DFT results

* claudetite II (As2O3) (P21/c): r2SCAN+rVV10 electrons per atom (filled shells, As 4s) 1.4, band centre from the valence band top (filled shells, As 4s) -7.32 eV, electrons per atom (filled shells, As 4p) 1.7, band centre from the valence band top (filled shells, As 4p) -4.15 eV, electrons per atom (filled shells, O 2p) 4.9, band centre from the valence band top (filled shells, O 2p) -3.71 eV
* Ga₂Ag₄Ba (Cmmm): r2SCAN resistivity times mean free path along worst axis 16.7 ×10⁻¹⁶ Ω m²
* SbAsTe₃ (Pnma): r2SCAN+rVV10 volume 32.2 Å³/atom
* PuCe₃K₄S₈ (R3̄m): r2SCAN+rVV10 electrons per atom (filled shells, K 3p) 6.0, band centre from the valence band top (filled shells, K 3p) -14.52 eV, electrons per atom (filled shells, Ce 5d) 1.7, electrons per atom (filled shells, Ce 4f) 1.2, band centre from the valence band top (filled shells, Ce 4f) -0.31 eV, electrons per atom (filled shells, Pu 6d) 2.0
* RhTa₂Ti₅ (Fmm2): r2SCAN nearest neighbours (Ti–Ti) 2.68 Å, nearest neighbours (Ti–Ta) 2.72 Å, nearest neighbours (Ti–Rh) 2.76 Å
* C₁₂H₈MnN₈ (P2₁): r2SCAN+rVV10 bulk over shear modulus 3.29, longitudinal sound speed 3.67 km/s, transverse sound speed 1.71 km/s, mean sound speed 1.92 km/s, Debye temperature 262 K, minimum lattice thermal conductivity 0.83 W/(m K)
* Pt₂RbSe₃ (R3̄m): r2SCAN+rVV10 gap slope with pressure -59.5 meV/GPa, calculated gap slope with log volume 1.75 eV, calculated least direct gap slope with log volume 1.75 eV, hydrostatic bulk modulus 29.4 GPa
* C11H13N5O6 (P-1): HSE06 calculated least direct gap 3.16 eV, calculated band gap with spin-orbit coupling 3.16 eV
* La2Ni4Ge3As (P4mm): r2SCAN formation energy -0.76 eV/atom
* SnRuHf (Pnma): r2SCAN mean Bader charge (Hf) 1.55 e, mean Bader charge (Ru) -1.22 e, mean Bader charge (Sn) -0.33 e
* TlHgUCl6 (P-31c): r2SCAN+rVV10 electrons per atom (filled shells, Tl 6s) 2.0, band centre from the valence band top (filled shells, Tl 6s) -4.32 eV, electrons per atom (filled shells, Tl 6p) 0.6, electrons per atom (filled shells, Hg 5d) 10, band centre from the valence band top (filled shells, Hg 5d) -4.29 eV, electrons per atom (filled shells, U 6d) 2.4
* Cs2MgHg2Te4 (C2/m): r2SCAN+rVV10 nearest neighbours (Hg–Te) 2.77 Å, nearest neighbours (Mg–Te) 2.98 Å, nearest neighbours (Cs–Te) 3.85 Å
* TaZrO₄ (P2₁/c): r2SCAN field gradient Vzz (Zr) 7.12 ×10²¹ V/m², field gradient's asymmetry (Zr) 0.40, quadrupole coupling size (Zr) 30.3 MHz, highest NQR line (Zr) 8.83 MHz, field gradient Vzz (Ta) -7.86 ×10²¹ V/m², field gradient's asymmetry (Ta) 1
* Ni₃Fe (P6̄m2): r2SCAN states at the Fermi level 0.75 per eV per atom
* WNbCsO₆ (Imma): r2SCAN calculated least direct gap with spin-orbit coupling 3.28 eV
* GaZn₈ (I4/mmm): r2SCAN colour CIELAB (L*) 95, colour CIELAB (a*) 2, colour CIELAB (b*) 10, colour CIELAB (C*) 10
* ZrGe₂O₆ (C2/c): r2SCAN shear modulus 46.2 GPa, Young's modulus 117 GPa, Poisson ratio 0.27, density 4.32 g/cm³, hydrostatic bulk modulus 85.2 GPa, universal anisotropy index 0.38
* La₅GeS₅ (C2/m): r2SCAN+rVV10 wavelength (dip in reflectance) 540 nm, reflectance (dip in reflectance) 19 %
* Ag₄KF₇ (Cm): r2SCAN shifted to the HSE06 gap refractive index at long wavelengths 2.08, electronic permittivity 4.34, refractive index at 589 nm 3.16, birefringence at long wavelengths 0.541, birefringence at 589 nm 1.970, onset of direct absorption at 1 per μm 2.09 eV
* PdCoSb₆ (C2/m): r2SCAN+rVV10 quadrupole coupling size (Pd) 29.1 MHz, highest NQR line (Pd) 8.20 MHz
* RhTaGe (F4̄3m): HSE06 calculated least direct gap 2.25 eV, calculated band gap with spin-orbit coupling 1.63 eV, calculated least direct gap with spin-orbit coupling 2.07 eV
* SrScPd2Al4 (Amm2): r2SCAN width of hyperbolic range 0.00 eV, mean interband ε2 from 800 to 2500 nm 34
* GaIn₃Rh₄ (P4/mmm): r2SCAN mean Bader charge (Rh) -0.68 e, mean Bader charge (In) 0.68 e, mean Bader charge (Ga) 0.65 e
* GaCa₂SrO (P4/mmm): r2SCAN field gradient Vzz (O) -0.24 ×10²¹ V/m², field gradient's asymmetry (O) 0.00, quadrupole coupling size (O) 0.148 MHz, highest NQR line (O) 0.044 MHz